Calculated properties

bare β-Si3N4(0001), reaction HfCl3* → HfCl2* + Cl* (further dissociation; following HfCl4 → HfCl3* + Cl*; the grafted Hf is bonded to three N of the surface), 1.50 nm² cell by transition-state theory on r2SCAN+rVV10 (remark: not checked against measurements) => common logarithm of the reaction rate constant over the barrier (s⁻¹) at T = 100 °C 3.3, common logarithm of the reaction rate constant over the barrier (s⁻¹) at T = 200 °C 5.2, common logarithm of the reaction rate constant over the barrier (s⁻¹) at T = 300 °C 6.5, common logarithm of the reaction rate constant over the barrier (s⁻¹) at T = 400 °C 7.4
otherwise H-terminated Si(001)-(2×1) with a top layer of Ge, reaction GeH2* → Ge* + H2(g) (elimination from an adsorbed fragment; the group's H leaves with one of its own H atoms) bridging neighbouring atoms of two dimers in one row (Ge and Ge), cell cross-section 2.36 nm² parallel to the surface by transition-state theory on r2SCAN+rVV10 (remark: not checked against measurements; a lower path may exist) => common logarithm of the reaction rate constant over the barrier (s⁻¹) at T = 400 °C 2.2, common logarithm of the reaction rate constant over the barrier (s⁻¹) at T = 600 °C 4.9, common logarithm of the reaction rate constant over the barrier (s⁻¹) at T = 800 °C 6.6, common logarithm of the reaction rate constant over the barrier (s⁻¹) at T = 1000 °C 7.8